Simulation summary

r2SCAN+rVV10 predicts that CsUV3O11 (P21/c) has a formation energy from the elements of -2.77 eV atom⁻¹.
DFT-r2SCAN predicts that trigonal Cd2Os(CN)6 (cadmium hexacyanoosmate(II)) (P-31m, no. 162) has a formation energy from the elements of 0.10 eV atom⁻¹.
DFT-r2SCAN gives tetragonal Mo3Si4 (I4/mmm, no. 139) a formation energy from the elements of -0.41 eV atom⁻¹.
DFT-r2SCAN predicts that La2MgNi3Ga4 (P-4m2) has a formation energy from the elements of -0.51 eV atom⁻¹.
r2SCAN+rVV10 predicts that monoclinic CsAcMgTe3 (P21/m, no. 11) has a formation energy from the elements of -1.50 eV atom⁻¹.
DFT-r2SCAN gives tetragonal CaAg4Al2 (I4/mmm, no. 139) a formation energy from the elements of -0.22 eV atom⁻¹.
DFT-r2SCAN gives tetragonal CrBe12 (I4/mmm, no. 139) a formation energy from the elements of -0.06 eV atom⁻¹.
DFT-r2SCAN predicts that hexagonal Dy3BeCrS7 (P63, no. 173) has a formation energy from the elements of -1.89 eV atom⁻¹.
DFT-r2SCAN predicts that rhombohedral Sc2Zn16Si (R3m, no. 160) has a formation energy from the elements of -0.18 eV atom⁻¹.
DFT-r2SCAN gives tetragonal Ca2Pd5P2 (P4/mmm, no. 123) a formation energy from the elements of -0.86 eV atom⁻¹.
r2SCAN+U predicts that KV2(PO4)3 (Cc) has a formation energy from the elements of -2.52 eV atom⁻¹.
DFT-r2SCAN predicts that hexagonal Ti6InGa (P-6m2, no. 187) has a formation energy from the elements of -0.25 eV atom⁻¹.